Simulation summary

crystal & symmetry & system & method & remark & result \\
\hline
the reactant complex of the gas-phase abstraction Al(C2H5)3 + CF3 → Al(CH3CH)(C2H5)2 + CHF3 & - & doublet & ωB97M-V//ωB97X-D3(BJ) & not checked against measurements & enthalpy at 298 K relative to the separated reactants -83.4 kJ/mol \\
amorphous ternary oxide containing indium and gallium in a mole ratio of 1 to 2 & - & In atom (bonded to 6 O; 3.95 Å from the defect) at an O vacancy holding two H (charge 0; as two H on metals; the missing O was bonded to 3 Ga; nearest metals Ga at 1.9 Å, Ga at 2.3 Å, Ga at 2.4 Å, Ga at 2.9 Å and Ga at 3.0 Å) & HSE06 on r2SCAN geometries & such values missed their lab check, which had only other elements; a learned potential made the glass & quadrupole coupling C_Q of ¹¹⁵In 164 MHz \\
pristine Pd(111) & - & ordered monolayer of the amine C8H19N (R-NH2 → RNH2*, R = octyl), grafting density 4.36 molecules/nm², 2 per simulation cell & BEEF-vdW on rev-vdW-DF2 geometries & this kind of calculation missed its lab check; r2SCAN+rVV10's magnetism here may be an artefact; such changes were mostly too negative & change in work function on coating -2.83 eV \\
Sc,H-codoped polar orthorhombic HfO$_2$ (Pca2₁) with Sc on 3.12% of cation sites and H on 1.56% of anion sites & - & zero external stress, single Hf$_{31}$ScO$_{63}$H SQS cell, concerted ferroelectric switching via tetragonal geometry & HSE06 on r2SCAN+rVV10 geometries & not checked against measurements & switching barrier 77.1 meV per formula unit \\
monoclinic gallia & - & Ti$_\text{Ga}$–Li$_\text{Ga}$ center, charge 0, spin 1/2, on the Ga site with 4 O at a mean 1.84 Å and the Ga site with 6 O at a mean 2.00 Å, about C1 symmetry, nucleus: Ga with 4 O at 1.83 to 1.86 Å, 3.31 Å from the atom with the most spin & DD-PBE0 on HSE06 geometries & - & net spin on the atom (in its Voronoi cell) -0.002 electrons \\
amorphous In-Zn oxide (In:Zn = 1:2) & - & Zn atom (bonded to 5 O; to 4 O without the defect; 2.72 Å from the defect) at interstitial H (charge -1; as a hydroxyl; nearest metals Zn at 2.5 Å, Zn at 2.7 Å, In at 2.8 Å, Zn at 2.8 Å and In at 3.1 Å) & r²SCAN & not checked against measurements; a learned potential made the glass; it may ionize in a larger cell; metals trap two of the electrons, and in HSE06 such forms are almost never as stable as charge +1; includes a lasting rearrangement of the glass; without the cell's charged background, about 0.2 eV higher per unit of positive charge; with the core hole its sign may differ & initial-state Zn 1s binding-energy shift (relative to its element's mean in the defect-free film) -0.24 eV; initial-state Zn 1s binding-energy shift (relative to the same atom without the defect) -0.01 eV \\
polar orthorhombic (Pca21) HfO2 with La on 3.12% of the cation sites, Y on 3.12% of the cation sites and compensating vacancies on 1.56% of the O sites & - & stress-free, one quasi-random Hf30LaYO63 cell, uniform polarization reversal through the tetragonal structure & GGA-PBEsol & not checked against measurements; the tetragonal structure is distorted & switching barrier 63.1 meV per formula unit; energy of the reversed state relative to the start, with the dopants left in place 27.7 meV per formula unit; spontaneous polarization (half the charge switched along c) 49.0 μC/cm² \\
Ge(111), with one H on each top Ge atom & - & etch step (*Ge)GeI3 → *GeI + GeI2(g) (GeI2 leaving; once the site has reacted with 2 HI), 1.25 nm² cell & r2SCAN+rVV10 & not checked against measurements & reaction energy (to the adsorbed products, before desorption) 0.26 eV \\
bixbyite In2O3 & Ia-3 & Mn on In's site, C2-symmetric In site, charge +1, 3 unpaired electrons, no free-carrier scattering & r2SCAN + T-matrix and Boltzmann transport & this method missed its lab check on dopants that give free carriers; the defect's scattering is probably a little low; leaves out scattering by the defect's spin or reorientation & threshold defect concentration (lowering the lattice thermal conductivity at 300 K by 10%) 1.4e+20 cm⁻³ \\
wurtzite aluminium nitride & - & Se$_\text{N}$, charge 0, spin 1/2, about Cs symmetry, nucleus: Al with 4 N at 1.88 to 1.92 Å, 3.27 Å from the atom with the most spin & r2SCAN on HSE06 geometries & - & quadrupole coupling eQVzz/h of ²⁷Al -2.59 MHz; net spin on the atom (in its Voronoi cell) 0.012 electrons \\
bulk CuBr & F-43m & etch reaction CuBr(s) + 2 PMe3(g) → CuBr(PMe3)2(g) & r2SCAN+rVV10 & - & overall reaction energy per atom removed -1.00 eV \\
aqueous GeH$_3$-SiH$_3$ + NH$_2$O⁻ reaction (Ge–Si cleavage, SiGe cluster model) & - & explicit solvation by 3 extra waters, 1 molar etchant, direct channel, not via an adduct & PBE0-D3(BJ)/SMD//B3LYP-D4 & this method missed its lab check & Gibbs energy of the reactant complex relative to the separated reactants (25 °C) 29.0 kJ/mol; Gibbs energy of the intermediate relative to the separated reactants (with the bond broken and a new group on the center, 25 °C) 104.6 kJ/mol; Gibbs energy of the second transition state relative to the separated reactants (H transfer, 25 °C) 122.5 kJ/mol; Gibbs energy of the product complex relative to the separated reactants (25 °C) 38.3 kJ/mol \\
amorphous SiO$_2$ surface model (OH coverage = 4.1 nm⁻²) & - & band of the O-H stretch of hydrogen-bonded OH bonded to Si (the lower in wavenumber of 2 such; one mode per cell) at the reacting site before the step (O)2Hf(NEtMe)2* + H2O → (O)2Hf(NEtMe)(OH)* + HNEtMe (earlier: Hf(NEtMe)4 binds at O-H and loses NEtMe as HNEtMe, then the grafted group loses NEtMe as HNEtMe to another O-H), A$_{cell}$ = 1.5 nm² & rev-vdW-DF2 & such values missed their lab check in r2SCAN+rVV10; one small patch, and a learned potential made the glass & harmonic wavenumber 3343 cm-1 \\
gaseous Mo(MeCp)2 & - & name: bis(methylcyclopentadienyl)molybdenum & B2GP-PLYP-D3(BJ)//ωB97X-D3(BJ) & this method's mean absolute error is over its lab check's limit & adiabatic electron affinity 0.70 eV \\
the aqueous oxidation of the Cd-Se bond of Cd(OH)(H2O)2-SeH (a cluster model of CdSe) by Br2 & - & 3 further explicit waters, etchant at 1 mol/L, multistep oxidation & r2SCAN-D4/SMD//B3LYP-D4 & this method missed its lab check; rough, as its top isn't a saddle; the metal has fewer neighbors than in many solids, so may react far more easily than its film; the metal may hold too few waters; ωB97M-V's barriers on metals are below measured ones & Gibbs energy barrier at 25 °C (largest rise from the reactants or any minimum reached first) 23.3 kJ/mol; log10 of the Eyring rate per bond in s⁻¹ (25 °C, 1 mol/L of etchant) 8.7 \\
NH$_3$ on the (100) surface of rhodium & - & - & optB88-vdW//rev-vdW-DF2 & the same calculation in rev-vdW-DF2 missed its lab check on binding energies & harmonic free energy of adsorption at 10 Pa (200 °C) -0.07 eV; harmonic free energy of adsorption at 10 Pa (300 °C) 0.14 eV; harmonic free energy of adsorption at 10 Pa (400 °C) 0.35 eV \\